Pb8S4SeTe3 (space group P-1), neutral Pb vacancy (site 3 of 4), 32-atom cell, from the pure elements
functional: AM05
remark: doubtful: it includes the strain energy of another functional's geometry
E_form: 2.34 eV

ordered Ba₀.₇₅Sr₀.₂₅Mg (space group No. 123), neutral point defect Va_Mg (8-fold site), 32-atom supercell, referenced to the pure elements
functional: r2SCAN
E_form: 0.47 eV

Fe8Co7Ni (space group I4/mmm), neutral Co vacancy (site 2 of 4), 32-atom cell, from the pure elements
functional: PBEsol
E_form: 1.57 eV

Pb2HfTiO6 (space group Cm), neutral Pb vacancy (site 2 of 2), 30-atom cell, from the pure elements
functional: SevenNet-l3i5 (machine-learned potential)
E_form: 3.62 eV

Au12CuIn3 (space group Amm2), neutral Au vacancy (site 1 of 7), 32-atom cell, from the pure elements
functional: r2SCAN+D3(BJ)-ATM
E_form: 0.53 eV

ordered Ga₀.₅Al₀.₅As (space group No. 156), neutral point defect Va_Al (site 2 of 3), 36-atom supercell, referenced to the pure elements
functional: optB88-vdW
remark: doubtful: it includes the strain energy of another functional's geometry
E_form: 3.61 eV

Sn4TeS7, neutral Sn vacancy (next to 6 S) in a sheet, 36-atom cell, from the pure elements
functional: r2SCAN+D3(BJ)
remark: doubtful: it includes the strain energy of another functional's geometry
E_form: 4.20 eV

Au₄Mg₂Rh (space group No. 139), neutral point defect Va_Rh, 28-atom supercell, referenced to the pure elements
functional: PET-OMat-S (machine-learned potential)
E_form: 1.31 eV

ordered PtS₀.₂Se₁.₈ (space group No. 156), neutral point defect Va_Se (site 1 of 9), 45-atom supercell, referenced to the pure elements
functional: rVV10
E_form: 1.62 eV

AsB₂Nb₅ (space group No. 69), neutral point defect Va_Nb (14-fold site), 32-atom supercell, referenced to the pure elements
functional: PET-OMat-S (machine-learned potential)
E_form: 2.62 eV

CuPdSc₂ (space group No. 123), neutral point defect Sc_Cu, 32-atom supercell, referenced to the pure elements
functional: r2SCAN+SOC
E_form: 1.61 eV

Ga₂Mg₃O₈Sn (space group No. 8), neutral point defect Va_O (site 2 of 8), 28-atom supercell, referenced to the pure elements
functional: MACE-MPA-0 (machine-learned potential)
E_form: 4.90 eV

Yb2Sn (space group P63/mmc), neutral Xe interstitial, 36-atom cell, Sn-rich
functional: PBEsol
E_form: 4.21 eV

Mg2LaSi2 (space group P4/mmm), neutral Si vacancy, 40-atom cell, from the pure elements
functional: PBEsol
E_form: 1.38 eV

MoRh₉Ta₂ (space group No. 123), neutral point defect Va_Rh (site 2 of 4), 48-atom supercell, referenced to the pure elements
functional: SevenNet-l3i5 (machine-learned potential)
E_form: 1.80 eV

PbSSeSn (space group No. 10), neutral point defect Va_Se, 32-atom supercell, referenced to the pure elements
functional: PBEsol
E_form: 1.86 eV

PtSnTa2Se8 (space group P3m1), neutral Ta vacancy (site 1 of 2), 36-atom cell, from the pure elements
functional: OFR2
remark: doubtful: it includes the strain energy of another functional's geometry
E_form: 3.18 eV

Al₃Co₂Ti₃ (space group No. 189), neutral point defect Ti_Co, 24-atom supercell, referenced to the pure elements
functional: r2SCAN
E_form: 2.30 eV

CaCu2In (space group Pmma), neutral Ca vacancy, 32-atom cell, from the pure elements
functional: r2SCAN
E_form: 2.31 eV

Al₆RuSi₂ (space group No. 157), neutral point defect Al_Si, 27-atom supercell, referenced to the pure elements
functional: OFR2
E_form: 0.39 eV

Ga5As4Sb (space group I-4), neutral Sb interstitial, 40-atom cell, from the pure elements
functional: HSE06
remark: doubtful: it includes the strain energy of another functional's geometry
E_form: 4.49 eV

Cu2ZnSnS4 (space group P-42c), neutral S-on-Sn antisite, 32-atom cell, from the pure elements
functional: PBEsol
E_form: 2.90 eV

In₄La₃Mg₂ (space group No. 12), neutral point defect Va_Mg, 36-atom supercell, referenced to the pure elements
functional: optPBE-vdW
remark: doubtful: it includes the strain energy of another functional's geometry
E_form: 1.09 eV

RbHg2F5 (space group Immm), neutral Rb vacancy, 32-atom cell, from the pure elements
functional: PET-OMat-S (machine-learned potential)
E_form: 5.23 eV